First-principles data

ordered HgSe₀.₂₅S₀.₇₅ in Cm; HSE06 (remark: doubtful: it includes the strain energy of another functional's geometry); energy of mixing from HgSe and HgS in the P63mc structure 5.652 meV/atom